We ran HSE06+D3 on CdI2-type TiCl2 (P-3m1) (remark: the magnetic order is undecided) and found that its net magnetic moment is 0.00 μB/atom. We ran r2SCAN on IrBi2 (P21/c) and found that its mean absorption of a small sphere in water from 400 to 700 nm is 8.1 μm² per μm³. When PtGeS (Pmn21) is calculated with r2SCAN+rVV10, the formation energy is -0.65 eV/atom. When NaCaCu2O4 (I4/mmm) is calculated with r2SCAN, the width of the clear window above the lowest plasmon is 0.00 eV, the width of the hyperbolic range of photon energy is 1.04 eV, the chroma C* is 10, the lightness L* is 62, the redness a* is -9 and the yellowness b* is 1. We ran r2SCANh on LiCr(TeO3)2 (P3) and found that its theoretical least direct gap is 4.06 eV, its theoretical band gap with spin-orbit coupling is 3.90 eV, its density is 4.99 g/cm³ and its energy above competing phases is 20 meV/atom. We ran r2SCAN+rVV10 on SbNOF6 (Pa-3) and found that its formation energy is -1.93 eV/atom. We ran r2SCAN on NaAu(210) (Fm-3m) (remark: perhaps lowered by a distortion) and found that its surface energy is 0.21 J/m2. When SrPt4As6 (R-3) (temperature: 600, bands: hse06, carriers: electrons, doping: 19) is calculated with AMSET without the carriers' screening of phonons (r2SCAN's bands fitted to HSE06's, with spin-orbit coupling), the Seebeck coefficient with 10¹⁹ electrons per cm³ at 600 K by AMSET is -392 μV/K, the peak power factor with electrons at 600 K by AMSET is 69.4 μW/(cm K²), the peak power factor with electrons at 600 K by AMSET along the best axis is 69.7 μW/(cm K²), the ratio of the best axis's peak power factor with electrons at 600 K by AMSET to the worst axis's at that doping is 1.0 and the peak figure of merit with electrons at 600 K for an assumed lattice is 1.97.